DFT results

tetragonal TiCr2B2 (space group I4/mmm, tetragonal)
functional: r²SCAN
ε_2^inter(3 eV): 22
ε_2^inter(5 eV): 11

hexagonal Ca2RuAl3 (space group P6_3/mmc, hexagonal)
functional: r²SCAN
elastic stiffness C11: 122 GPa
elastic stiffness C12: 35.4 GPa
elastic stiffness C13: 51.8 GPa
elastic stiffness C33: 162 GPa
elastic stiffness C44: 57.2 GPa

monoclinic RbRuF5 (space group C2/c, monoclinic)
functional: r²SCAN
ΔE_f: -2.4 eV/atom

CsLaSnSe3 (space group P21/m)
functional: r2SCAN+rVV10
electron effective mass m_n* (density of states): 0.84 mₑ
effective density of states at the conduction band edge at 300 K: 1.9e+19 cm⁻³
energy offset of the second conduction band from the first: 0.80 eV
hole effective mass: 1.2 mₑ
density of states effective mass of holes: 4.3 mₑ
N_v at 300 K: 2.2e+20 cm⁻³

tetragonal Bi2CmO4At (space group P4/mmm, tetragonal)
functional: r²SCAN
number of 6s electrons per bismuth atom in filled states: 1.7
mean energy of the filled bismuth 6s states measured from the valence band edge: -9.36 eV
number of 6p electrons per bismuth atom in filled states: 1.5
mean energy of the filled bismuth 6p states measured from the valence band edge: -4.22 eV
Cm 6d PDOS per atom integrated over occupied states: 1.1
ε_6d − E_VBM (Cm, occupied states): -3.85 eV

monoclinic AgTeSe3 (space group C2/m, monoclinic)
functional: r2SCAN+rVV10
reflectance at 450 nm: 59 %
reflectance at 550 nm: 58 %
reflectance at 633 nm: 56 %
reflectance at 650 nm: 56 %

monoclinic Rb3OsO4(OH)2 (space group P2_1/m, monoclinic)
functional: r²SCAN
calculated bandgap: 0.8 eV

orthorhombic CaMg14MnO16 (space group Pmmm, orthorhombic)
functional: r2SCAN+U
volume: 10 Å3/atom

monoclinic NpSb2O6 (space group C2/m, monoclinic)
functional: HSE06
calculated min. direct gap: 2.01 eV

triclinic RbTiI3 (space group P1, triclinic)
functional: HSE06
calculated min. direct gap: 2.48 eV
calculated band-gap energy (incl. SOC): 2.44 eV

monoclinic CaMnTi(PO4)3 (space group Cc, monoclinic)
functional: r2SCAN+U
E_above_hull: 15 meV per atom
mass density: 3.09 g/cc

monoclinic Sr2YPdO6 (space group P2_1/c, monoclinic)
functional: r²SCAN
local magnetic moment on Pd: 0.32 μB

orthorhombic CuAsS2 (space group Pna2_1, orthorhombic)
functional: r²SCAN
zz component of the Cu electric-field-gradient tensor in its principal axis system: 0.98 ×10²¹ V/m²
EFG asymmetry parameter η at the Cu site: 0.35
magnitude of e²qQ/h at the Cu site: 5.23 MHz
highest Cu NQR frequency: 2.67 MHz
zz component of the As electric-field-gradient tensor in its principal axis system: -18.9 ×10²¹ V/m²
EFG asymmetry parameter η at the As site: 0.38

monoclinic Sr2TmMoO6 (space group C2/m, monoclinic)
functional: r2SCAN+U
remark: 4f levels left out
E_above_hull: 0.0 meV per atom
mass density: 6.51 g/cc
net magnetisation without the 4f contribution: 0.00 μB per formula unit

Ba8P5 (space group C2/m)
functional: r2SCAN+rVV10
DOS(E_F): 0.21 per eV per atom

orthorhombic VCr2C (space group Cmcm, orthorhombic)
functional: r²SCAN
zz component of the V electric-field-gradient tensor in its principal axis system: 1.81 ×10²¹ V/m²
EFG asymmetry parameter η at the V site: 0.31
magnitude of e²qQ/h at the V site: 2.28 MHz
highest V NQR frequency: 0.484 MHz
zz component of the Cr electric-field-gradient tensor in its principal axis system: 1.68 ×10²¹ V/m²
EFG asymmetry parameter η at the Cr site: 0.78